Crystal, Space group, Case, Functional, Result
tetragonal Fe₂Si (diiron silicide), "I4/mmm, #139", "(001)-oriented surface, thickness t = 17.6 Å", WC, density of states within about 0.2 eV of the Fermi level 0.901 states/eV per atom; spin polarisation near the Fermi level -7.62 %; largest spin moment on one atom 2.119 μB
tetragonal Sc₂Ni₂Sn, "P4/mbm, #127", "(100)-oriented surface, thickness t = 3.6 Å", DFT-r2SCAN, density of states within about 0.2 eV of the Fermi level 0.693 states/eV per atom